Calculated properties

[r2SCAN] niobium diboride (#191), Ni dopant on a B site: Ni Bader charge = -0.85 e, Ni magnetic moment = 0 Bohr magnetons, V_rel = 6.6 Å^3, shortest Ni-B interatomic distance = 1.91 Å
[r2SCAN] amorphous InGaZnO_x (In/Ga/Zn molar ratio 10/1/1), O atom (bonded to 3 In; 2.91 Å from the defect) at interstitial H (charge +1; as a hydroxyl; nearest metals In at 2.8 Å, Zn at 2.8 Å, In at 2.9 Å, Ga at 3.4 Å and In at 3.7 Å) (remark: such values missed their lab check; a learned potential made the glass; includes a lasting rearrangement of the glass): nuclear quadrupole coupling constant C_Q of ¹⁷O = 5.57 MHz, EFG asymmetry parameter η = 0.53
[harmonic transition-state theory on RPBE//rev-vdW-DF2] HCOOH* dissociation into CHOH* + O* on the Ru(0001) surface at an acac coverage of 2.5 nm⁻², 1.59 nm² cell, acac: acetylacetonate: base-10 logarithm of the per-site reverse rate constant in s⁻¹ at 300 °C and unit coverages = 1.2
[r2SCAN] W at the Σ3 (111)[1-10] symmetric tilt grain boundary (coherent twin) in fcc Ir, substituting for Ir, 3.12 solute atoms per nm²: nearest-neighbor W-Ir distance (shortest) = 2.70 Å, Bader charge of the W solute = 1.35 e, increase in normal expansion over the pure, solute-free grain boundary = 0.02 Å
[r2SCAN] vacancy-compensated Sc-doped Pca2₁ HfO2, Sc on 6.25% of cation sites and vacancies on 1.56% of O sites, clamped to the polar phase's (111) plane at -1% biaxial strain, in its own lowest orientation, one quasi-random Hf30Sc2O63 cell (remark: not checked against measurements): smallest of the three pseudocubic lattice parameters = 5.019 Å, bpc (apc ≤ bpc ≤ cpc) = 5.053 Å, longest edge of the pseudocubic cell = 5.214 Å
[DD-r²SCAN + one-dimensional multiphonon theory with HSE06 coupling] periclase (magnesium oxide), Co dopant on a Mg site, net spin 2 μB at charge +1 and 3 μB at charge 0, in a metastable form at charge +1 (remark: a lower electronic state was found; the carrier changes its orbital on the way; from an extrapolated curve; other routes probably dominate; such values missed their lab check badly, and real capture can be far faster): direct nonradiative multiphonon hole capture cross section at T = 300 K, initial charge state 0 = 1.8e-19 cm²
[PBE0-D3(BJ)/SMD//B3LYP-D4] aqueous-phase Si–N bond scission by HF + H3O⁺ in the SiCN model cluster Si(OH)3-NHSi(CH3)3, 3 further explicit waters, etchant at 1 mol/L, its parts already together, associative path (remark: this method missed its lab check; ωB97M-V's Si-N barriers are far below those from measured etch rates): free energy of activation ΔG_act (25 °C, max. rise from reactants or any prior minimum) = 33.7 kJ/mol, per-bond log10 TST rate (rate in s⁻¹) for 1 M preassociated etchant at T = 25 °C = 6.9
[r²SCAN on r²SCAN+rVV10 geometries] hydroxylated α-cristobalite SiO2(101) (single silanols, 4.9 OH/nm²), C atom (in C4H12NO3Si; bonded to 3 H and N; one of 2 alike) of the adsorbed product of the step O-SiMe2(NMe2)* + O3 → O-SiMe(NMe2)(OOOMe)* (earlier: SiMe2(NMe2)2 binds at O-H and loses NMe2 as HNMe2), coverage 0.61 per nm² (remark: the product may have lower forms): Bader effective charge of carbon in the ground state = 0.31 e, C Bader charge (core-hole state, incl. hole charge) = -0.78 e, Bader electrons gained by the adsorbate upon core-hole creation (overestimates the charge transfer) = 0.07, peak-to-peak variation of the initial-state carbon 1s shift among like atoms = 0.28 eV
[r²SCAN+rVV10] initially bare hexagonal La2O3(0001), after adsorbing 1.7 HCl per nm², removal of one surface atom as H2O(g), 1.20 nm² cell (remark: not checked against measurements; an upper bound): E_removal (easiest site found, any ligands from the surface) = 1.51 eV
[HSE06 (partly with r²SCAN force constants) + T-matrix and Boltzmann transport] zinc-blende InAs (F-43m), Au on In's site, neutral, 2 unpaired electrons, 1e20 defects/cm³ (remark: the same calculation in r2SCAN missed its lab check; leaves out scattering by the defect's spin or reorientation; from a small supercell, whose images affect the defect strongly): phonon thermal conductivity at 200 K = 12.0 W m-1 K-1, phonon thermal conductivity at 400 K = 7.36 W m-1 K-1, phonon thermal conductivity at 600 K = 5.38 W m-1 K-1
[PBEsol on r²SCAN geometries] an extra Au atom in amorphous Ni50Ta50, relaxed from the largest voids, mean over sites (remark: not checked against measurements; a learned potential made the glass; other atoms move most in some hops): solution energy at the saddle point of the lowest-barrier hop, relative to bulk Au = 2.73 eV
[PBEsol on r²SCAN geometries] AlSc (#221), vacancy-mediated Ru diffusion, starting from Ru on Sc's site and a vacancy of Sc, whose lowest pair has Ru moved to Al's site, rich limits set by the pure elements or spontaneous vacancies, ignoring other compounds (remark: the same calculation in r2SCAN missed its lab check; the whole cell distorts, so it may depend on the cell's size; may not be converged with the cell's size; an upper bound; diffusion in real samples may be far faster): diffusion activation energy at the equilibrium vacancy concentration under Sc-rich conditions = 2.62 eV, diffusion activation energy at the equilibrium vacancy concentration under Al-rich conditions = 1.69 eV
[r²SCAN+rVV10] fluorinated wurtzite ZnO(0001), with 5.6 bridging F per nm², surface Zn atom (bonded to 3 O and F; 1.2 Å below the adsorbate-free surface's top heavy atom; one of 4 alike) beside reacted acetic acid (split into C2H3O2 (on Zn) and H (on F)), coverage 0.92 per nm² (remark: the slab has an unscreened polarization field; other products may be lower): min. Zn-O bond distance = 1.96 Å, Zn-O bond length (max) = 1.98 Å, interatomic distance between bonded Zn and F atoms = 1.96 Å
[LAK ΔSCF on r²SCAN geometries] a-InZnO (In:Zn = 1:3), Zn atom (neighbours O at 1.94, 1.98 and 2.00 Å; H at 1.64 Å; nearest metal Zn at 2.74 Å; 1.64 Å from the defect) at an O vacancy holding one H (charge -1; as H on metal; the missing O was bonded to 2 In and 2 Zn; nearest metals Zn at 1.9 Å, In at 1.9 Å, Zn at 2.1 Å, In at 2.4 Å and Zn at 2.7 Å) (remark: not checked against measurements; a learned potential made the glass; it may ionize in a larger cell; metals trap two of the electrons, and in HSE06 such forms are almost never as stable as charge +1; without the cell's charged background, about 0.2 eV higher per unit of positive charge): Zn 2p BE shift vs. mean Zn BE of the defect-free film = -0.26 eV
[LAK on r²SCAN geometries] amorphous InGaZnO_x (In/Ga/Zn molar ratio 4/2/3), In atom (bonded to 6 O; 3.86 Å from the defect) at an O vacancy holding one H (charge -1; as H on metal; the missing O was bonded to 1 In, 1 Ga and 1 Zn; nearest metals Ga at 1.8 Å, Zn at 2.5 Å, In at 2.6 Å, Zn at 3.0 Å and In at 3.5 Å) (remark: such values missed their lab check, which had only other elements; a learned potential made the glass; it may ionize in a larger cell; metals trap two of the electrons, and in HSE06 such forms are almost never as stable as charge +1): ¹¹⁵In NMR quadrupolar coupling parameter C_Q = 122 MHz
[harmonic transition-state theory on rev-vdW-DF2] the reaction AlCl* + H* → Al* + HCl* on Al-terminated D023-ZrAl3(110) (remark: this method missed its lab check on barriers; only an estimate, as no saddle converged): log10 of the forward rate coefficient in s⁻¹ per surface site at 200 °C, for unit coverages of the reactants = -5.3, log10 of the forward rate coefficient in s⁻¹ per surface site at 300 °C, for unit coverages of the reactants = -2.0, log10 of the forward rate coefficient in s⁻¹ per surface site at 400 °C, for unit coverages of the reactants = 0.4, base-10 logarithm of the per-site reverse rate constant in s⁻¹ at 300 °C and unit coverages = 10.1